Simulation summary

Compound  Space group  Theory  Heat of formation [eV atom⁻¹]
Ga2GeTe4  C2/m  LDA  -0.12
CuAl3Sb2Te2  P-4m2  r2SCAN  -0.34
Ti2MoNbRu4  P4/mmm  r²SCAN+D3(BJ)  -0.38
Mg6Zn2N  Fm-3m  HSE06  -0.20